Computed values

Task: estimate the r²SCAN + Landauer transport result for Ni at the Σ3 (112)[1-10] symmetric tilt grain boundary in fcc Al (interstitial, 5.12 solute atoms per nm²) (remark: this method missed its lab check on pure metals' clean boundaries; may not be converged).
Answer: specific resistance added to the clean boundary's 0.225 fΩ m², specific resistance 0.564 fΩ m², mean electron reflection probability 44.4 % and Landauer conductance per area 0.7873 ×10¹⁵ S/m²